Crystal, Case, Theory, Remark, Height of the film's outermost N atom relative to its last cation plane [Å]
a shorted capacitor of wurtzite Al0.67Sc0.33N (0001) between Mo(110) electrodes, "8 cation planes thick, ordered alloy with zigzag chains of the rarer cation, bcc Mo strained to fit the film, single domain, with 1/3 F added for each outermost cation at its top interface, polarized away from the top interface, at the interface that the polarization points away from", r2SCAN+rVV10, not checked against measurements; an interface reacted, 1.35
(0001)-oriented wurtzite Al0.67Sc0.33N between shorted (111)-oriented platinum electrodes, "8 cation planes thick, ordered alloy with zigzag chains of the rarer cation, fcc Pt strained to fit the film, single domain, with 1/3 F added for each outermost cation at its top interface, polarized toward the top interface, at the interface that the polarization points toward", r2SCAN+rVV10, not checked against measurements; the film reconstructed here, 1.07